At the B3LYP-D4/C-PCM level, the third transition state in the aqueous cleavage of the B-O bond of B(OH)F-OSi(OH)3 (a cluster model of borosilicate glass) by water (helped by NH3) (3 further explicit waters, etchant at 1 mol/L, associative path; at this point: B-O breaks) shows a B-O distance (bond to the leaving group) of 2.270 Å and a magnitude of the imaginary frequency of 117 cm-1. According to ωB97X-D3(BJ), the transition state of the gas-phase ligand exchange Pt(acac)2 + BCl3 → Pt(acac)Cl + BCl2OC(CH3)(CHC(CH3)(O)) (singlet path, step 1 of 2; acac: acetylacetonate) has a B-O distance (bond that the reaction forms) of 1.49 Å and a B-O Mayer bond order (bond that the reaction forms) of 0.78.